DFT results

CoPtPdNi (space group Pmmm); DFT-r2SCAN; calculated band gap: 0.00 eV